Task: estimate the PBE+D3(BJ) result for ScSb3SeTe5 (Cm).
Answer: lattice parameter a 14.40 Å, b-axis length 4.095 Å, lattice parameter c 9.934 Å, density 6.417 g/cm^3, average nearest-neighbor distance ⟨dNN⟩ 2.864 Å and lattice angle β of the conventional cell 94.95 °

Q: What does r2SCAN give for a slab cut parallel to the (010) plane of sodium superoxide (thickness of about 8 Å, with substitution of the outermost O by N)?
A: The average DOS within approximately ±0.2 eV of the Fermi level is 1.014 states/eV per atom.

Q: What does RPBE give for a two-dimensional structure of ordered Sn0.5Ge0.5Te0.25Se0.75 (remark: doubtful: it includes the strain energy of another functional's geometry)?
A: The E_mix (reference: SnGeSe2 and SnGeTe2 sheets of the same type) is 19.87 meV/atom.

Task: estimate the rev-vdW-DF2 result for a two-dimensional structure of lead bromide (P63mc) (1 layer thick).
Answer: VBM depth below vacuum 7.19 eV

Q: What does PBE+D3(BJ) give for N substituting for S (site 4 of 5) in W4S5Se3 (P3m1) (1 in 15) (remark: doubtful)?
A: The net μ_spin per cell is 0.241 μ_B and the highest spin moment of any atom is 0.044 μ_B.

Q: What does PBE+D3(BJ) give for the zinc-blende cadmium sulfide (110) surface (film thickness 6.3 Å)?
A: The CBM depth below vacuum is 4.18 eV.
Measurements on CdS (P63mc) find an electron affinity of 4.5 eV.

Q: What does PBE give for the Ta3CN2 (010) surface (Amm2) (film thickness 18.5 Å)?
A: The specific surface energy is 3.04 J m⁻².

Q: What does PBE give for Ta substituting for Mo (next to 6 Mo and 2 W) in WMo3 (Immm) (16.7% Ta)?
A: The average DOS within approximately ±0.4 eV of the Fermi level is 0.511 states/eV per atom.

Task: estimate the PBEsol result for the OsSbSe (001) surface (P21/c) (film thickness 5.9 Å).
Answer: workfunction 4.65 eV

Q: What does PBEsol give for Si-site In (next to 6 Ni and 3 Pd) in Pd3Ni3GeSi2 (P-6) (25% In substitution)?
A: The average DOS within approximately ±0.4 eV of the Fermi level is 0.372 states/eV per atom.

Task: estimate the PBEsol+D3(BJ) result for S-site P (site 2 of 2) in ordered CdS0.5Te0.375Se0.125 (P3m1) (25% P substitution) (remark: doubtful).
Answer: net μ_spin per cell 0.184 μ_B and highest spin moment of any atom 0.021 μ_B

Q: What does SevenNet-l3i5 (machine-learned potential) give for ordered Ga0.2Al0.8Sb (Imm2)?
A: The ΔEf is -0.17 eV atom⁻¹.

Task: estimate the LDA result for the L10 NiCu (110) surface (P4/mmm) (film thickness 10.5 Å).
Answer: workfunction 5.22 eV

Q: What does r2SCAN give for the A-type scandium oxide (10-11) surface (film thickness 10.3 Å)?
A: The theoretical Eg^dir is 1.849 eV.
In the lab, bulk Sc2O3 (Ia-3) shows a band gap of 5.9 eV (single crystal).

Task: estimate the SevenNet-l3i5 (machine-learned potential) result for In-site Pb (site 2 of 2) in In2GaP3 (P3m1) (on 1 of 8 sublattice sites).
Answer: substitution energy 1.01 eV

Q: What does PET-OMat-S (machine-learned potential) give for a neutral Bi monovacancy (4-fold site) in BaPd2SbBi (Pmm2) (relative to the pure elements, supercell of 30 atoms)?
A: The formation enthalpy is 1.20 eV.

Q: What does PBE give for Cr substituting for Fe in Fe2Ni (I4/mmm) (under -2% of biaxial strain in the (001) plane, 25% Cr) (remark: doubtful)?
A: The lattice parameter a is 2.439 Å, the lattice parameter c is 11.29 Å, the ⟨dNN⟩ (dopant site, 12-fold coordination) is 2.519 Å and the relative change in volume per atom is -0.073 %.

Task: estimate the PBEsol result for a neutral Ti-on-Si antisite (site 1 of 2) in TaTi3Si4 (Pmmm) (supercell of 32 atoms).
Answer: average displacement of first-nearest-neighbor atoms away from the defect site -0.004 Å and maximum host-atom displacement Δr_max 0.130 Å

Q: What does PBE+rVV10L give for a neutral Mo monovacancy (site 2 of 2) in molybdenum mononitride (P63/mmc) (supercell of 32 atoms)?
A: The average DOS within approximately ±0.4 eV of the Fermi level is 0.385 states/eV per atom.

Q: What does PBEsol give for a neutral S-on-W antisite in VWS4 (P-6m2) (supercell of 24 atoms)?
A: The average DOS within approximately ±0.4 eV of the Fermi level is 0.447 states/eV per atom, the DOS spin polarization near EF is -11.79 %, the net μ_spin per cell is 2.413 μ_B and the highest spin moment of any atom is 0.731 μ_B.

Q: What does PBE give for Pb substituting for Sn (11-fold site) in Sn (Cmce) (12.5% Pb)?
A: The lattice parameter a is 10.63 Å, the b-axis length is 6.604 Å, the lattice parameter c is 6.513 Å, the ⟨dNN⟩ (dopant site, 11-fold coordination) is 3.429 Å and the relative change in volume per atom is 2.167 %.

Task: estimate the PBEsol result for the ordered Sn0.5Ge0.5O2 (010) surface (Cmmm) (film thickness 13.1 Å).
Answer: theoretical band gap 0.97 eV

Task: estimate the LDA result for CuPt-ordered InGaP2 (R3m).
Answer: theoretical band gap 0.53 eV
In the lab, it shows a band gap of 1.85 eV (CuPt-ordered, 298 K, ordered alloy, smallest gap observed).

Task: estimate the PBE result for a two-dimensional structure of ordered HfSe0.75S1.25.
Answer: CBM depth below vacuum 5.14 eV

Q: What does PBE give for the ScTaGa2Si2 (100) surface (C2) (film thickness 4.5 Å)?
A: The workfunction is 4.17 eV.

Q: What does PBE0@PBE give for the HP3-silicon disulfide (110) surface (film thickness 17.1 Å)?
A: The theoretical Eg^dir is 4.269 eV.

Q: What does MACE-MPA-0 (machine-learned potential) give for ordered Mg0.25Cd0.25Zn0.5O (R3m)?
A: The bulk modulus K is 107 GPa.

Q: What does rev-vdW-DF2 give for Bi-site Zr (site 1 of 2) in GeBi2Sb2Te7 (P3m1) (25% Zr substitution)?
A: The lattice parameter a is 4.299 Å, the lattice parameter c is 24.01 Å, the ⟨dNN⟩ (dopant site, 6-fold coordination) is 2.981 Å and the relative change in volume per atom is -1.410 %.

Q: What does PBE+D3(BJ) give for Sb-site Pb in SbI4 (Imma) (on 1 of 6 sublattice sites)?
A: The lattice parameter a is 8.456 Å, the b-axis length is 8.487 Å, the lattice parameter c is 10.88 Å, the ⟨dNN⟩ (dopant site, 6-fold coordination) is 3.210 Å and the relative change in volume per atom is 1.372 %.

Q: What does r2SCAN give for a sheet of Mo2SSe2Te (P21/m) (2 layers)?
A: The CBM depth below vacuum is 4.13 eV.

Task: estimate the PBE result for PtPdF8 (C2).
Answer: lattice parameter a 9.490 Å, b-axis length 6.041 Å, lattice parameter c 6.712 Å, density 5.517 g/cm^3, average nearest-neighbor distance ⟨dNN⟩ 1.928 Å and lattice angle β of the conventional cell 134.8 °

Task: estimate the PBE0@PBE result for P-site As (site 2 of 3) in a sheet of silicon phosphide (on 1 of 18 sublattice sites).
Answer: theoretical widest gap in the density of states around EF 3.305 eV and theoretical HOMO-LUMO gap 3.305 eV